First-principles data

RPBE predicts that Cd2HgZnS4 (Amm2) (remark: doubtful: it includes the strain energy of another functional's geometry) has an excess enthalpy over a mechanical mixture of Amm2 Cd3ZnS4 and Amm2 Hg3ZnS4 of 1.540 meV atom⁻¹.